First-principles data

crystal, symmetry, case, method, calculated lowest direct band-gap energy E_dir [eV]
C4O2Se4, "P21/c, no. 14", at 6 GPa, r2SCAN+D3(BJ), 2.195
Sr3Ga2As4, "C2/c, no. 15", -0.8% biaxial strain in the (100) plane, r²SCAN, 1.201